Computed values

With r²SCAN, we obtain for tetragonal Mg$_4$AuSn$_3$ (space group P4/mmm, no. 123) a bulk modulus of 56 GPa. With r2SCAN+U shifted to the HSE06 gap, we obtain for monoclinic V$_2$P$_3$O$_{10}$ (space group P2$_1$/m, no. 11) a refractive index along the b axis at 589 nm of 1.37, an index of refraction along a at a wavelength of 589 nm of 1.63 and a refractive index along c* at a wavelength of 589 nm of 1.72. Calculations on triclinic C$_{14}$H$_{32}$Br$_6$P$_2$Se (space group P-1, no. 2) with r2SCAN+rVV10 shifted to the HSE06 gap yield a static refractive index n(0) of 1.86, an electronic contribution to the dielectric constant of 3.46, a n at 589 nm of 1.93, a birefringence in the long-wavelength limit of 0.176, a double refraction for 589 nm light of 0.239 and an Abbe number of 15. Calculations on monoclinic CrFe$_3$Pd$_6$ (space group P2$_1$/m, no. 11) with r²SCAN yield an electronic density of states at the Fermi level N(E$_F$) of 0.66 per eV per atom.